We ran DFT-r2SCAN on RuZr6Ge2 (P-62m, hexagonal) and found that its average net Bader charge per Zr atom is 1.03 e, its average net Bader charge per Ru atom is -2.39 e and its average net Bader charge per Ge atom is -1.91 e.
We ran r²SCAN+rVV10 on ordered LaTe0.75S0.25 (R-3m, rhombohedral) and found that its principal EFG component V_zz at the S site is -0.57 ×10²¹ V/m², its EFG asymmetry parameter η at the S site is 0.00, its size of the S NMR quadrupolar coupling C_Q is 0.955 MHz and its maximum sulfur nuclear quadrupole resonance (NQR) frequency is 0.478 MHz.
When Bi4Ni4ZrHf2 (I-42m, tetragonal) is calculated with DFT-r2SCAN, the principal EFG component V_zz at the Hf site is -0.92 ×10²¹ V/m², the EFG asymmetry parameter η at the Hf site is 0.00, the size of the Hf NMR quadrupolar coupling C_Q is 74.9 MHz, the maximum hafnium nuclear quadrupole resonance (NQR) frequency is 16.1 MHz, the principal EFG component V_zz at the Zr site is -1.45 ×10²¹ V/m² and the EFG asymmetry parameter η at the Zr site is 0.00.
We ran r²SCAN+rVV10 on C8H18Cl4N2O4Pt (P21/c) and found that its energy separation between the two highest valence bands is 0.00 eV.